Calculations on the reaction C8H17S* + H* → OctSH at a full inhibitor layer of 1-octanethiol (bound by OctSH + OH* → C8H17S* + H2O; 4.5 per nm²) on amorphous Al₂O₃ with 7.2 OH/nm² (1.11 nm² of surface per supercell) with transition-state theory on HSE06-D3(BJ)//r2SCAN+rVV10 (remark: r2SCAN+rVV10 missed its lab check on layers' densities and losses; one patch of a glass that a learned potential made; the saddle may be that of another motion; the slab has a lower form) yield an Arrhenius activation energy for the forward reaction (250 °C) of 1.20 eV, a log10 of the forward rate coefficient in s⁻¹ at 250 °C of 2.1 and a log10 of the backward rate constant (s⁻¹) at 250 °C of 8.8. Calculations on the reaction C5H13O3Si* + H* → C5H14O3Si at a full inhibitor layer of trimethoxy(propyl)silane (bound by Si(nPr)(OMe)3 + H* → SiC5H13O2* + CH4O; 2.5 per nm²) on amorphous HfO₂ with 6.7 OH/nm² (1.19 nm² of surface per supercell) with transition-state theory on rev-vdW-DF2//r2SCAN+rVV10 (remark: r2SCAN+rVV10 missed its lab check on layers' densities and losses; a higher saddle may lie on the way; one patch of a glass that a learned potential made) yield an Arrhenius activation energy for the forward reaction (250 °C) of 0.95 eV, a log10 of the forward rate coefficient in s⁻¹ at 250 °C of 5.1 and a log10 of the backward rate constant (s⁻¹) at 250 °C of 12.7.